Relaxed structures from a DFT study of Al at the coincidence interface of Ir(111) with Ti(0001)

They can include metastable forms and reference structures, such as a clean host or a free molecule. Learned potentials proposed many of the starting structures, and made any amorphous part.

A periodic cell (AlIr95Ti52), relaxed in r2SCAN with the first 29 atoms held:
148
Lattice="10.8748 0 0 -5.4374 9.4178 0 -5.4374 3.1393 22.3239" pbc="T T T"
Ti -0.002 6.284 19.04
Ti -1.006 3.312 19.089
Ti 2.098 4.224 19.104
Ti -5.723 4.814 19.077
Ti -2.835 5.494 19.104
Ti 3.073 6.9 19.089
Ti -4.778 7.693 19.085
Ti -2.073 8.639 19.089
Ti 0.731 9.132 19.104
Ti -7.268 9.715 19.085
Ti -4.272 10.86 19.085
Ti -1.306 11.481 19.077
Ti -9.289 11.973 19.077
Ir 2.733 3.051 21.202
Ir 5.435 3.144 21.175
Ir -2.685 3.217 21.197
Ir 0.084 3.154 21.236
Ir -4.169 5.532 21.202
Ir -1.327 5.504 21.198
Ir 1.336 5.526 21.198
Ir 3.996 5.493 21.197
Ir -2.755 7.774 21.236
Ir -0.015 7.821 21.198
Ir 2.666 7.923 21.236
Ir -1.316 10.141 21.197
Ir 1.43 10.268 21.202
Ir -5.53 7.881 21.323
Ir -4.059 10.115 21.323
Ir -6.73 10.272 21.323
Ir -0.018 1.561 1.169
Ir 2.701 1.579 1.175
Ir 5.459 1.571 1.169
Ir 8.16 1.552 1.171
Ir -1.396 3.916 1.203
Ir 1.319 3.914 1.193
Ir 4.065 3.908 1.167
Ir 6.78 3.942 1.176
Ir -2.71 6.331 1.2
Ir 0.002 6.284 1.23
Ir 2.747 6.251 1.197
Ir 5.45 6.295 1.172
Ir 1.393 8.609 1.196
Ir 4.095 8.626 1.173
Ir -4.078 8.657 1.17
Ir -1.345 8.677 1.196
Ir 1.361 0.796 3.387
Ir 4.079 0.806 3.395
Ir 6.797 0.784 3.397
Ir 9.514 0.78 3.39
Ir -0.027 3.137 3.38
Ir 2.716 3.139 3.396
Ir 5.445 3.147 3.382
Ir 8.142 3.136 3.394
Ir -1.366 5.499 3.404
Ir 1.365 5.485 3.404
Ir 4.09 5.486 3.396
Ir 6.8 5.502 3.397
Ir 2.734 7.837 3.394
Ir -2.715 7.862 3.384
Ir 0.007 7.86 3.405
Ir 5.447 7.853 3.389
Ir 1.361 2.339 5.604
Ir 4.075 2.343 5.621
Ir -1.356 2.363 5.599
Ir 6.797 2.366 5.607
Ir -2.733 4.723 5.613
Ir -0.004 4.697 5.596
Ir 2.719 4.681 5.612
Ir 5.432 4.703 5.61
Ir -4.083 7.077 5.604
Ir -1.366 7.078 5.597
Ir 1.369 7.062 5.601
Ir 4.081 7.059 5.609
Ir -5.43 9.421 5.606
Ir -2.715 9.429 5.611
Ir 0.013 9.432 5.612
Ir 2.734 9.426 5.609
Ir -0.036 1.572 7.823
Ir 5.468 1.572 7.828
Ir 8.156 1.585 7.83
Ir -1.384 3.946 7.803
Ir 1.35 3.88 7.797
Ir 4.079 3.901 7.824
Ir 6.776 3.928 7.828
Ir 2.711 6.225 7.811
Ir -2.741 6.322 7.8
Ir 0.005 6.276 7.772
Ir 5.426 6.261 7.833
Ir -1.307 8.64 7.802
Ir 1.4 8.643 7.808
Ir 4.095 8.613 7.83
Ir -4.066 8.658 7.829
Al 2.732 1.543 7.873
Ir 1.302 5.421 10.01
Ir -1.373 5.583 9.986
Ir 0.102 7.814 10.016
Ir 2.701 3.043 10.136
Ir -0.064 3.126 10.077
Ir 5.434 3.131 10.142
Ir -2.727 3.229 10.117
Ir 4.009 5.429 10.13
Ir -4.113 5.562 10.114
Ir 2.773 7.779 10.075
Ir -5.427 7.877 10.129
Ir -2.676 7.937 10.089
Ir -6.774 10.174 10.128
Ir -4.12 10.199 10.146
Ir -1.247 10.165 10.145
Ir 1.445 10.205 10.131
Ti -2.097 2.065 12.22
Ti 3.832 3.743 12.248
Ti -4.144 4.225 12.242
Ti -1.18 4.847 12.232
Ti 1.805 6.006 12.245
Ti 4.69 6.581 12.22
Ti -3.374 7.07 12.232
Ti -0.66 8.019 12.247
Ti 2.363 8.806 12.236
Ti -2.6 10.242 12.219
Ti 0.986 2.981 12.253
Ti -5.419 9.425 12.281
Ti 0.293 10.897 12.257
Ti -3.76 2.612 14.498
Ti -0.857 3.326 14.528
Ti 2.082 4.165 14.501
Ti 5.06 4.869 14.5
Ti -2.889 5.547 14.494
Ti -0.012 6.283 14.46
Ti 2.987 7.037 14.529
Ti -2.156 8.508 14.528
Ti 0.793 9.155 14.502
Ti -1.307 11.388 14.5
Ti -4.984 7.746 14.554
Ti -7.122 9.869 14.55
Ti -4.219 10.663 14.56
Ti 0.842 2.979 16.798
Ti 3.757 3.685 16.827
Ti -4.136 4.33 16.826
Ti -1.231 5.048 16.773
Ti 1.681 5.847 16.772
Ti -6.238 6.557 16.826
Ti -3.294 7.208 16.796
Ti -0.467 7.967 16.77
Ti 2.442 8.677 16.798
Ti -2.559 10.167 16.826
Ti 0.368 10.847 16.826
Ti -7.524 11.549 16.827
Ti -5.443 9.424 16.866

A periodic cell (AlIr95Ti52), relaxed in r2SCAN with the first 29 atoms held:
148
Lattice="10.8748 0 0 -5.4374 9.4178 0 -5.4374 3.1393 22.3239" pbc="T T T"
Ti -0.002 6.284 19.04
Ti -1.006 3.312 19.089
Ti 2.098 4.224 19.104
Ti -5.723 4.814 19.077
Ti -2.835 5.494 19.104
Ti 3.073 6.9 19.089
Ti -4.778 7.693 19.085
Ti -2.073 8.639 19.089
Ti 0.731 9.132 19.104
Ti -7.268 9.715 19.085
Ti -4.272 10.86 19.085
Ti -1.306 11.481 19.077
Ti -9.289 11.973 19.077
Ir 2.733 3.051 21.202
Ir 5.435 3.144 21.175
Ir -2.685 3.217 21.197
Ir 0.084 3.154 21.236
Ir -4.169 5.532 21.202
Ir -1.327 5.504 21.198
Ir 1.336 5.526 21.198
Ir 3.996 5.493 21.197
Ir -2.755 7.774 21.236
Ir -0.015 7.821 21.198
Ir 2.666 7.923 21.236
Ir -1.316 10.141 21.197
Ir 1.43 10.268 21.202
Ir -5.53 7.881 21.323
Ir -4.059 10.115 21.323
Ir -6.73 10.272 21.323
Ir -0.02 1.561 1.171
Ir 2.697 1.579 1.169
Ir 5.456 1.573 1.174
Ir 8.157 1.554 1.169
Ir -1.409 3.915 1.199
Ir 1.322 3.911 1.201
Ir 4.064 3.91 1.169
Ir 6.782 3.949 1.168
Ir -2.716 6.326 1.194
Ir -0.002 6.291 1.234
Ir 2.745 6.252 1.197
Ir 5.449 6.295 1.172
Ir 1.392 8.61 1.194
Ir 4.093 8.627 1.173
Ir -4.081 8.658 1.172
Ir -1.35 8.678 1.195
Ir 1.354 0.797 3.389
Ir 4.08 0.805 3.393
Ir 6.791 0.787 3.396
Ir 9.505 0.782 3.389
Ir -0.023 3.134 3.392
Ir 2.702 3.147 3.383
Ir 5.434 3.139 3.399
Ir 8.144 3.142 3.381
Ir -1.373 5.497 3.4
Ir 1.359 5.488 3.402
Ir 4.086 5.487 3.397
Ir 6.793 5.498 3.397
Ir 0.003 7.849 3.39
Ir 2.729 7.841 3.395
Ir -2.718 7.872 3.394
Ir 5.442 7.852 3.39
Ir 1.357 2.348 5.603
Ir 4.081 2.348 5.616
Ir -1.371 2.363 5.603
Ir 6.788 2.356 5.624
Ir -2.738 4.717 5.603
Ir -0.011 4.703 5.603
Ir 2.71 4.688 5.604
Ir 5.425 4.702 5.616
Ir -4.092 7.073 5.608
Ir -1.362 7.076 5.594
Ir 1.357 7.066 5.593
Ir 4.07 7.062 5.608
Ir -5.442 9.424 5.606
Ir -2.714 9.424 5.605
Ir 0.011 9.434 5.61
Ir 2.721 9.43 5.608
Ir -0.02 1.572 7.832
Ir 2.733 1.565 7.821
Ir 8.155 1.581 7.829
Ir -1.405 3.948 7.805
Ir 1.351 3.884 7.804
Ir 4.074 3.916 7.824
Ir 6.773 3.94 7.823
Ir 2.706 6.24 7.808
Ir -2.753 6.309 7.804
Ir -0.004 6.286 7.769
Ir 5.418 6.263 7.835
Ir -1.328 8.646 7.796
Ir 1.402 8.635 7.796
Ir 4.082 8.621 7.834
Ir -4.064 8.655 7.832
Al 5.457 1.581 7.867
Ir 1.289 5.435 10.008
Ir -1.387 5.585 9.992
Ir 0.077 7.834 9.987
Ir -0.089 3.13 10.079
Ir 2.698 3.067 10.121
Ir -2.745 3.225 10.123
Ir 4.004 5.44 10.129
Ir -4.123 5.564 10.137
Ir 2.761 7.781 10.097
Ir -5.43 7.884 10.109
Ir -2.688 7.935 10.091
Ir -6.777 10.177 10.137
Ir -4.112 10.204 10.135
Ir -1.27 10.186 10.104
Ir 1.442 10.185 10.139
Ir 5.438 3.149 10.171
Ti -2.061 2.083 12.228
Ti 1.021 2.977 12.229
Ti -1.146 4.857 12.239
Ti 1.834 6.002 12.248
Ti 4.71 6.58 12.221
Ti -3.357 7.064 12.234
Ti -0.637 7.992 12.243
Ti 2.406 8.828 12.248
Ti -2.576 10.201 12.214
Ti 0.292 10.9 12.233
Ti 3.851 3.746 12.26
Ti -4.125 4.228 12.258
Ti -5.407 9.426 12.288
Ti -3.751 2.602 14.5
Ti -0.83 3.324 14.526
Ti 2.089 4.165 14.499
Ti 5.075 4.873 14.505
Ti -2.868 5.544 14.498
Ti 0.008 6.287 14.463
Ti 3.005 7.037 14.53
Ti -2.137 8.505 14.524
Ti 0.804 9.157 14.498
Ti -1.29 11.383 14.495
Ti -4.966 7.746 14.552
Ti -7.1 9.873 14.558
Ti -4.196 10.668 14.551
Ti 0.85 2.975 16.798
Ti 3.763 3.682 16.826
Ti -4.129 4.327 16.826
Ti -1.22 5.046 16.774
Ti 1.692 5.844 16.774
Ti -6.23 6.562 16.828
Ti -3.286 7.206 16.794
Ti -0.458 7.968 16.77
Ti 2.444 8.677 16.797
Ti -2.551 10.166 16.826
Ti 0.375 10.845 16.826
Ti -7.518 11.552 16.828
Ti -5.432 9.424 16.869

A periodic cell (AlIr95Ti52), relaxed in r2SCAN with the first 29 atoms held:
148
Lattice="10.8748 0 0 -5.4374 9.4178 0 -5.4374 3.1393 22.3239" pbc="T T T"
Ti -0.002 6.284 19.04
Ti -1.006 3.312 19.089
Ti 2.098 4.224 19.104
Ti -5.723 4.814 19.077
Ti -2.835 5.494 19.104
Ti 3.073 6.9 19.089
Ti -4.778 7.693 19.085
Ti -2.073 8.639 19.089
Ti 0.731 9.132 19.104
Ti -7.268 9.715 19.085
Ti -4.272 10.86 19.085
Ti -1.306 11.481 19.077
Ti -9.289 11.973 19.077
Ir 2.733 3.051 21.202
Ir 5.435 3.144 21.175
Ir -2.685 3.217 21.197
Ir 0.084 3.154 21.236
Ir -4.169 5.532 21.202
Ir -1.327 5.504 21.198
Ir 1.336 5.526 21.198
Ir 3.996 5.493 21.197
Ir -2.755 7.774 21.236
Ir -0.015 7.821 21.198
Ir 2.666 7.923 21.236
Ir -1.316 10.141 21.197
Ir 1.43 10.268 21.202
Ir -5.53 7.881 21.323
Ir -4.059 10.115 21.323
Ir -6.73 10.272 21.323
Ir -0.02 1.564 1.168
Ir 2.695 1.577 1.177
Ir 5.462 1.57 1.176
Ir 8.159 1.556 1.169
Ir -1.402 3.92 1.196
Ir 1.315 3.915 1.195
Ir 4.064 3.914 1.176
Ir 6.786 3.949 1.17
Ir -2.713 6.326 1.195
Ir -0.002 6.284 1.23
Ir 2.745 6.252 1.195
Ir 5.451 6.296 1.17
Ir 1.391 8.609 1.193
Ir 4.095 8.627 1.175
Ir -4.08 8.657 1.17
Ir -1.348 8.675 1.198
Ir 1.361 0.8 3.377
Ir 4.078 0.801 3.397
Ir 6.79 0.788 3.386
Ir 9.51 0.777 3.385
Ir -0.02 3.133 3.393
Ir 2.713 3.143 3.397
Ir 5.437 3.141 3.399
Ir 8.141 3.135 3.394
Ir -1.37 5.499 3.401
Ir 1.364 5.49 3.403
Ir 4.088 5.478 3.38
Ir 6.795 5.501 3.396
Ir 2.736 7.84 3.393
Ir -2.72 7.869 3.395
Ir 0.008 7.857 3.403
Ir 5.44 7.852 3.391
Ir 1.355 2.336 5.605
Ir 4.079 2.348 5.618
Ir -1.364 2.353 5.604
Ir 6.797 2.359 5.607
Ir -2.738 4.721 5.608
Ir -0.006 4.704 5.598
Ir 2.72 4.696 5.604
Ir 5.421 4.715 5.611
Ir -4.101 7.078 5.61
Ir -1.365 7.077 5.6
Ir 1.374 7.068 5.602
Ir 4.075 7.071 5.614
Ir -5.447 9.418 5.609
Ir -2.723 9.422 5.601
Ir 0.021 9.43 5.605
Ir 2.733 9.422 5.606
Ir -0.02 1.577 7.824
Ir 2.726 1.558 7.827
Ir 5.461 1.577 7.826
Ir 8.148 1.6 7.824
Ir -1.391 3.947 7.803
Ir 1.348 3.887 7.804
Ir 4.076 3.911 7.828
Ir 6.779 3.935 7.828
Ir 2.703 6.223 7.804
Ir -2.752 6.313 7.801
Ir 0.005 6.281 7.769
Ir 5.424 6.264 7.829
Ir -4.063 8.649 7.83
Ir -1.318 8.649 7.805
Ir 1.407 8.639 7.799
Al 4.096 8.618 7.863
Ir 1.288 5.427 10.012
Ir -1.378 5.573 9.981
Ir 0.09 7.811 10.003
Ir -0.088 3.127 10.086
Ir 2.683 3.066 10.118
Ir 5.439 3.142 10.137
Ir -2.731 3.223 10.124
Ir 4.011 5.447 10.121
Ir -4.11 5.558 10.125
Ir 2.769 7.778 10.11
Ir -2.678 7.918 10.09
Ir -6.788 10.171 10.131
Ir -4.129 10.187 10.123
Ir -1.267 10.165 10.111
Ir 1.445 10.192 10.11
Ir -5.404 7.866 10.171
Ti -2.07 2.077 12.222
Ti 1.005 2.996 12.233
Ti 3.852 3.736 12.24
Ti -4.132 4.227 12.245
Ti -1.17 4.865 12.239
Ti 1.823 5.997 12.247
Ti 4.686 6.572 12.248
Ti -3.39 7.085 12.246
Ti -0.658 8.026 12.236
Ti -2.604 10.226 12.204
Ti 0.296 10.896 12.235
Ti 2.378 8.813 12.253
Ti -5.436 9.415 12.294
Ti -3.756 2.606 14.493
Ti -0.844 3.326 14.527
Ti 2.096 4.165 14.495
Ti 5.069 4.856 14.503
Ti -2.882 5.548 14.497
Ti 0.001 6.288 14.459
Ti 2.989 7.039 14.538
Ti -2.152 8.508 14.523
Ti 0.795 9.158 14.497
Ti -4.207 10.668 14.548
Ti -1.3 11.381 14.489
Ti -4.976 7.746 14.563
Ti -7.117 9.874 14.562
Ti 0.848 2.974 16.794
Ti 3.76 3.68 16.827
Ti -4.131 4.327 16.826
Ti -1.226 5.048 16.773
Ti 1.683 5.843 16.774
Ti -6.236 6.555 16.829
Ti -3.288 7.206 16.799
Ti -0.463 7.968 16.768
Ti 2.442 8.679 16.798
Ti -2.555 10.166 16.825
Ti 0.37 10.846 16.825
Ti -7.524 11.552 16.828
Ti -5.437 9.428 16.868

A periodic cell (AlIr95Ti52), relaxed in r2SCAN with the first 29 atoms held:
148
Lattice="10.8748 0 0 -5.4374 9.4178 0 -5.4374 3.1393 22.3239" pbc="T T T"
Ti -0.002 6.284 19.04
Ti -1.006 3.312 19.089
Ti 2.098 4.224 19.104
Ti -5.723 4.814 19.077
Ti -2.835 5.494 19.104
Ti 3.073 6.9 19.089
Ti -4.778 7.693 19.085
Ti -2.073 8.639 19.089
Ti 0.731 9.132 19.104
Ti -7.268 9.715 19.085
Ti -4.272 10.86 19.085
Ti -1.306 11.481 19.077
Ti -9.289 11.973 19.077
Ir 2.733 3.051 21.202
Ir 5.435 3.144 21.175
Ir -2.685 3.217 21.197
Ir 0.084 3.154 21.236
Ir -4.169 5.532 21.202
Ir -1.327 5.504 21.198
Ir 1.336 5.526 21.198
Ir 3.996 5.493 21.197
Ir -2.755 7.774 21.236
Ir -0.015 7.821 21.198
Ir 2.666 7.923 21.236
Ir -1.316 10.141 21.197
Ir 1.43 10.268 21.202
Ir -5.53 7.881 21.323
Ir -4.059 10.115 21.323
Ir -6.73 10.272 21.323
Ir 8.155 1.549 1.176
Ir -0.014 1.56 1.178
Ir 2.701 1.579 1.171
Ir 5.456 1.571 1.169
Ir -1.401 3.923 1.202
Ir 1.319 3.913 1.196
Ir 4.065 3.908 1.171
Ir 6.783 3.946 1.17
Ir 2.746 6.249 1.198
Ir -2.712 6.324 1.192
Ir 0.001 6.281 1.229
Ir 5.45 6.292 1.171
Ir 1.393 8.605 1.194
Ir 4.096 8.622 1.172
Ir -4.077 8.654 1.17
Ir -1.346 8.675 1.201
Ir 1.349 0.796 3.378
Ir 4.082 0.796 3.398
Ir 6.807 0.785 3.381
Ir 9.511 0.776 3.388
Ir -0.017 3.132 3.395
Ir 2.717 3.137 3.398
Ir 5.437 3.136 3.399
Ir 8.141 3.133 3.394
Ir -1.371 5.485 3.39
Ir 1.361 5.488 3.405
Ir 4.089 5.485 3.395
Ir 6.798 5.498 3.396
Ir 2.732 7.837 3.396
Ir 5.448 7.849 3.388
Ir -2.712 7.869 3.391
Ir 0.004 7.858 3.405
Ir 1.357 2.332 5.602
Ir 4.082 2.336 5.619
Ir -1.363 2.355 5.609
Ir 6.8 2.352 5.612
Ir -2.729 4.72 5.603
Ir -0.012 4.704 5.594
Ir 2.714 4.687 5.612
Ir 5.431 4.705 5.617
Ir -4.083 7.071 5.606
Ir -1.36 7.073 5.602
Ir 1.364 7.066 5.603
Ir 4.078 7.061 5.608
Ir -5.433 9.418 5.598
Ir -2.713 9.411 5.608
Ir 0.006 9.416 5.626
Ir 2.725 9.424 5.607
Ir -0.011 1.562 7.827
Ir 2.736 1.559 7.826
Ir 5.455 1.582 7.829
Ir 8.147 1.579 7.83
Ir 1.348 3.877 7.801
Ir 4.079 3.893 7.833
Ir 6.78 3.931 7.83
Ir -1.391 3.954 7.799
Ir 2.71 6.236 7.809
Ir -2.746 6.303 7.796
Ir 0.011 6.27 7.772
Ir 5.428 6.267 7.832
Ir -4.078 8.646 7.821
Al -1.32 8.638 7.822
Ir 1.414 8.637 7.809
Ir 4.09 8.612 7.832
Ir 1.307 5.414 10.008
Ir -1.368 5.586 9.989
Ir 0.111 7.81 10.02
Ir -0.08 3.126 10.073
Ir 2.696 3.064 10.134
Ir -2.73 3.232 10.111
Ir 4.017 5.436 10.113
Ir -4.109 5.563 10.126
Ir 2.787 7.774 10.097
Ir -5.414 7.876 10.135
Ir -2.645 7.924 10.06
Ir -6.767 10.172 10.117
Ir -4.091 10.186 10.122
Ir -1.256 10.161 10.145
Ir 1.437 10.204 10.13
Ir 5.443 3.145 10.159
Ti -2.096 2.078 12.217
Ti 1 3.005 12.229
Ti -1.186 4.867 12.238
Ti 1.802 6.025 12.237
Ti 4.693 6.587 12.227
Ti -3.392 7.103 12.213
Ti -0.682 8.064 12.23
Ti 2.36 8.826 12.234
Ti -2.608 10.245 12.232
Ti 3.842 3.757 12.253
Ti -4.137 4.243 12.254
Ti -5.444 9.441 12.285
Ti 0.284 10.919 12.256
Ti -3.76 2.626 14.501
Ti -0.856 3.331 14.521
Ti 2.075 4.176 14.494
Ti 5.061 4.876 14.505
Ti -2.893 5.573 14.493
Ti -0.006 6.303 14.461
Ti 2.981 7.049 14.527
Ti -2.165 8.509 14.521
Ti 0.789 9.168 14.501
Ti -1.309 11.399 14.501
Ti -4.981 7.763 14.55
Ti -7.132 9.88 14.551
Ti -4.226 10.683 14.554
Ti 0.842 2.984 16.795
Ti 3.754 3.689 16.826
Ti -4.136 4.336 16.826
Ti -1.231 5.053 16.768
Ti 1.68 5.851 16.77
Ti -6.239 6.564 16.826
Ti -3.296 7.212 16.799
Ti -0.468 7.971 16.769
Ti 2.438 8.681 16.796
Ti -2.563 10.169 16.826
Ti 0.368 10.852 16.826
Ti -7.523 11.556 16.828
Ti -5.444 9.43 16.867

A periodic cell (AlIr95Ti52), relaxed in r2SCAN with the first 29 atoms held:
148
Lattice="10.8748 0 0 -5.4374 9.4178 0 -5.4374 3.1393 22.3239" pbc="T T T"
Ti -0.002 6.284 19.04
Ti -1.006 3.312 19.089
Ti 2.098 4.224 19.104
Ti -5.723 4.814 19.077
Ti -2.835 5.494 19.104
Ti 3.073 6.9 19.089
Ti -4.778 7.693 19.085
Ti -2.073 8.639 19.089
Ti 0.731 9.132 19.104
Ti -7.268 9.715 19.085
Ti -4.272 10.86 19.085
Ti -1.306 11.481 19.077
Ti -9.289 11.973 19.077
Ir 2.733 3.051 21.202
Ir 5.435 3.144 21.175
Ir -2.685 3.217 21.197
Ir 0.084 3.154 21.236
Ir -4.169 5.532 21.202
Ir -1.327 5.504 21.198
Ir 1.336 5.526 21.198
Ir 3.996 5.493 21.197
Ir -2.755 7.774 21.236
Ir -0.015 7.821 21.198
Ir 2.666 7.923 21.236
Ir -1.316 10.141 21.197
Ir 1.43 10.268 21.202
Ir -5.53 7.881 21.323
Ir -4.059 10.115 21.323
Ir -6.73 10.272 21.323
Ir -0.021 1.562 1.17
Ir 2.7 1.578 1.17
Ir 5.457 1.571 1.171
Ir 8.158 1.553 1.173
Ir -1.403 3.915 1.196
Ir 1.317 3.911 1.199
Ir 4.065 3.906 1.17
Ir 6.785 3.943 1.17
Ir 2.745 6.248 1.195
Ir -2.707 6.32 1.201
Ir 0 6.282 1.228
Ir 5.445 6.289 1.179
Ir 1.391 8.609 1.196
Ir 4.092 8.627 1.174
Ir -4.08 8.659 1.176
Ir -1.345 8.676 1.197
Ir 1.356 0.783 3.376
Ir 4.078 0.802 3.397
Ir 6.797 0.78 3.397
Ir 9.512 0.78 3.392
Ir -0.015 3.134 3.395
Ir 2.711 3.141 3.397
Ir 5.434 3.139 3.399
Ir 8.143 3.134 3.398
Ir -1.378 5.5 3.39
Ir 1.361 5.482 3.401
Ir 4.097 5.489 3.382
Ir 6.797 5.498 3.396
Ir 2.732 7.834 3.395
Ir -2.715 7.869 3.393
Ir 0.006 7.853 3.405
Ir 5.445 7.85 3.391
Ir -1.355 2.36 5.61
Ir 1.356 2.354 5.621
Ir 4.073 2.35 5.615
Ir 6.801 2.362 5.616
Ir -2.731 4.722 5.605
Ir -0.004 4.699 5.604
Ir 2.712 4.692 5.609
Ir 5.426 4.711 5.607
Ir -4.09 7.072 5.612
Ir -1.363 7.062 5.597
Ir 1.368 7.053 5.601
Ir 4.077 7.053 5.602
Ir -5.432 9.422 5.604
Ir -2.721 9.421 5.603
Ir 0.016 9.423 5.611
Ir 2.735 9.421 5.612
Ir 2.751 1.547 7.827
Ir -0.023 1.565 7.832
Ir 5.45 1.574 7.833
Ir 8.156 1.584 7.83
Ir -1.403 3.944 7.808
Al 1.348 3.854 7.821
Ir 4.085 3.893 7.827
Ir 6.774 3.93 7.831
Ir 2.707 6.23 7.799
Ir -2.742 6.304 7.803
Ir -0.01 6.279 7.765
Ir 5.416 6.256 7.827
Ir -1.318 8.638 7.805
Ir 1.399 8.63 7.808
Ir 4.088 8.603 7.831
Ir -4.065 8.658 7.829
Ir 1.29 5.361 9.977
Ir -1.374 5.559 10
Ir 0.097 7.799 10.014
Ir -0.12 3.103 10.11
Ir 2.692 3.054 10.142
Ir -2.749 3.22 10.124
Ir 3.992 5.419 10.113
Ir -4.125 5.55 10.121
Ir 2.764 7.763 10.093
Ir -5.429 7.872 10.114
Ir -2.682 7.911 10.081
Ir -1.264 10.149 10.126
Ir -6.789 10.151 10.127
Ir -4.115 10.196 10.133
Ir 1.433 10.197 10.117
Ir 5.43 3.129 10.159
Ti -2.077 2.073 12.222
Ti 1.015 3.019 12.222
Ti 1.795 6.018 12.206
Ti 4.685 6.575 12.215
Ti -3.387 7.076 12.235
Ti -0.666 8.025 12.24
Ti 2.363 8.811 12.235
Ti -2.598 10.23 12.22
Ti 3.853 3.739 12.257
Ti -4.135 4.229 12.254
Ti -1.189 4.869 12.26
Ti -5.428 9.425 12.281
Ti 0.292 10.898 12.252
Ti -3.755 2.613 14.5
Ti -0.848 3.322 14.529
Ti 2.087 4.183 14.484
Ti 5.074 4.873 14.505
Ti -2.888 5.558 14.505
Ti 0.014 6.291 14.454
Ti 2.985 7.037 14.523
Ti -4.983 7.752 14.55
Ti -2.156 8.508 14.525
Ti 0.791 9.157 14.498
Ti -1.304 11.388 14.501
Ti -7.121 9.871 14.55
Ti -4.214 10.676 14.55
Ti 0.849 2.981 16.793
Ti 3.755 3.687 16.826
Ti -4.133 4.327 16.828
Ti -1.225 5.051 16.771
Ti 1.684 5.847 16.775
Ti -6.237 6.562 16.825
Ti -3.297 7.21 16.798
Ti -0.466 7.965 16.768
Ti 2.442 8.677 16.794
Ti -2.559 10.168 16.826
Ti 0.369 10.848 16.826
Ti -7.522 11.55 16.827
Ti -5.441 9.428 16.864

A periodic cell (AlIr95Ti52), relaxed in r2SCAN with the first 29 atoms held:
148
Lattice="10.8748 0 0 -5.4374 9.4178 0 -5.4374 3.1393 22.3239" pbc="T T T"
Ti -0.002 6.284 19.04
Ti -1.006 3.312 19.089
Ti 2.098 4.224 19.104
Ti -5.723 4.814 19.077
Ti -2.835 5.494 19.104
Ti 3.073 6.9 19.089
Ti -4.778 7.693 19.085
Ti -2.073 8.639 19.089
Ti 0.731 9.132 19.104
Ti -7.268 9.715 19.085
Ti -4.272 10.86 19.085
Ti -1.306 11.481 19.077
Ti -9.289 11.973 19.077
Ir 2.733 3.051 21.202
Ir 5.435 3.144 21.175
Ir -2.685 3.217 21.197
Ir 0.084 3.154 21.236
Ir -4.169 5.532 21.202
Ir -1.327 5.504 21.198
Ir 1.336 5.526 21.198
Ir 3.996 5.493 21.197
Ir -2.755 7.774 21.236
Ir -0.015 7.821 21.198
Ir 2.666 7.923 21.236
Ir -1.316 10.141 21.197
Ir 1.43 10.268 21.202
Ir -5.53 7.881 21.323
Ir -4.059 10.115 21.323
Ir -6.73 10.272 21.323
Ir -0.02 1.569 1.176
Ir 2.701 1.582 1.172
Ir 5.456 1.574 1.171
Ir 8.155 1.557 1.172
Ir -1.405 3.921 1.195
Ir 1.317 3.915 1.194
Ir 4.065 3.91 1.171
Ir 6.783 3.948 1.171
Ir 2.745 6.25 1.196
Ir -2.713 6.325 1.194
Ir -0.002 6.284 1.232
Ir 5.449 6.292 1.172
Ir 1.389 8.611 1.194
Ir 4.089 8.626 1.176
Ir -4.076 8.656 1.177
Ir -1.347 8.679 1.196
Ir 1.354 0.798 3.389
Ir 4.078 0.803 3.397
Ir 6.795 0.783 3.398
Ir 9.508 0.781 3.388
Ir -0.022 3.127 3.38
Ir 2.711 3.146 3.398
Ir 5.434 3.144 3.398
Ir 8.142 3.138 3.396
Ir -1.367 5.501 3.403
Ir 1.357 5.492 3.404
Ir 4.086 5.49 3.397
Ir 6.799 5.502 3.398
Ir 2.74 7.844 3.381
Ir -2.725 7.877 3.381
Ir 0.004 7.855 3.403
Ir 5.444 7.853 3.388
Ir 1.351 2.348 5.604
Ir 4.078 2.35 5.617
Ir -1.357 2.365 5.602
Ir 6.801 2.365 5.617
Ir -2.732 4.726 5.609
Ir -0.007 4.711 5.61
Ir 2.709 4.698 5.609
Ir 5.426 4.715 5.617
Ir -4.088 7.076 5.603
Ir -1.363 7.072 5.61
Ir 1.361 7.066 5.61
Ir 4.068 7.068 5.603
Ir -5.44 9.422 5.606
Ir -2.719 9.415 5.603
Ir 0.014 9.424 5.609
Ir 2.729 9.423 5.604
Al -0.002 6.281 7.744
Ir -0.023 1.579 7.828
Ir 2.738 1.561 7.832
Ir 5.457 1.579 7.836
Ir 8.155 1.597 7.832
Ir -1.396 3.945 7.796
Ir 1.361 3.872 7.801
Ir 4.069 3.907 7.837
Ir 6.779 3.943 7.835
Ir 2.716 6.242 7.797
Ir -2.771 6.307 7.8
Ir 5.413 6.27 7.833
Ir 4.081 8.614 7.828
Ir -4.065 8.653 7.828
Ir -1.329 8.657 7.796
Ir 1.403 8.667 7.8
Ir 1.275 5.458 9.968
Ir -1.355 5.586 9.963
Ir 0.071 7.801 9.963
Ir -0.077 3.149 10.086
Ir 2.685 3.068 10.143
Ir 5.436 3.143 10.142
Ir -2.737 3.237 10.13
Ir 4.001 5.437 10.131
Ir -4.13 5.562 10.143
Ir 2.745 7.783 10.085
Ir -5.433 7.881 10.117
Ir -2.678 7.912 10.085
Ir -6.777 10.184 10.118
Ir -4.111 10.198 10.118
Ir -1.272 10.173 10.13
Ir 1.438 10.215 10.142
Ti -2.103 2.059 12.222
Ti 0.99 2.969 12.247
Ti -1.202 4.843 12.211
Ti 1.853 5.957 12.213
Ti 4.713 6.567 12.224
Ti -3.364 7.083 12.247
Ti -0.641 8.043 12.211
Ti 2.384 8.794 12.249
Ti -2.6 10.22 12.223
Ti 3.853 3.723 12.257
Ti -4.136 4.224 12.259
Ti -5.432 9.421 12.279
Ti 0.293 10.892 12.258
Ti 0.002 6.28 14.426
Ti -3.757 2.602 14.504
Ti -0.856 3.324 14.524
Ti 2.084 4.158 14.497
Ti 5.069 4.864 14.505
Ti -2.877 5.543 14.497
Ti 2.993 7.017 14.526
Ti -2.131 8.503 14.524
Ti 0.8 9.143 14.498
Ti -1.303 11.379 14.504
Ti -4.98 7.745 14.553
Ti -7.115 9.865 14.552
Ti -4.211 10.655 14.553
Ti 0.846 2.971 16.795
Ti 3.759 3.684 16.826
Ti -4.13 4.325 16.826
Ti -1.217 5.053 16.768
Ti 1.672 5.844 16.768
Ti -6.235 6.555 16.827
Ti -3.294 7.207 16.795
Ti -0.458 7.951 16.767
Ti 2.446 8.674 16.794
Ti -2.556 10.164 16.826
Ti 0.37 10.839 16.825
Ti -7.522 11.548 16.827
Ti -5.439 9.423 16.868
